DFT results

1. Gd₂Pd₆In in #164: PBEsol+DMFT long-time d-shell moment in the paramagnet (maximum over sites) 0.000 Bohr magnetons, maximum instantaneous local moment of a d shell 0.692 Bohr magnetons, quasiparticle mass enhancement 1/Z 1.013